Simulation summary

compound; symmetry; case; functional; remark; d_min(Sn–B), q = +1 [angstrom]; Sn off-site displacement, q = +1 [angstrom]
cubic boron arsenide; F-43m, No. 216; Sn-on-As substitution (Sn_{As}); HSE; this charge state isn't settled; 2.17; 0.05